DFT-PBEsol predicts that CaCuAsF [#129] has a mean atomic volume of 16.0 Å^3/atom.

PET-MAD-S 1.6 (machine-learned potential) gives V2Pd3 [#139] (-1.5% uniaxial strain along [110]) a mean atomic volume of 14.1 Å^3/atom.

r2SCAN+D3(BJ) predicts that C2Cl4N3P [Cmcm] (-0.5% biaxial strain in the (001) plane) has a mean atomic volume of 19.1 Å^3/atom.

MACE-MPA-0 (machine-learned potential) gives Ta7Cr [#139] a mean atomic volume of 17.3 Å^3/atom.